A Ga atom (bonded to 4 O; 3.47 Å from the defect) at an O vacancy holding two H (charge 0; as two H on metals; the missing O was bonded to 3 In and 1 Ga; nearest metals Ga at 1.7 Å, In at 2.1 Å, In at 2.3 Å, In at 2.6 Å and Zn at 3.4 Å) in InGaZnO₄ in the amorphous phase was studied in DFT-r2SCAN (remark: such values missed their lab check; a learned potential made the glass), where its C_Q (e²qQ/h) of ⁷¹Ga equals 25.6 MHz and its EFG asymmetry parameter η equals 0.57.